With DFT-r2SCAN, we obtain for an As dangling bond (backed by two Ga) with added SH near the interface of Al2O3 on As-terminated GaAs(001) (0.7 Å into the GaAs from interface 1, the upper As-terminated (001) face of GaAs against Al2O3) (remark: one site in one model; shallow levels aren't counted; a lower structure may be missing; the passivant doesn't stay bonded at the defect; the defect moves or rebonds away from this site) a stable charge state for EF from EV to EC in GaAs of 0.00 e.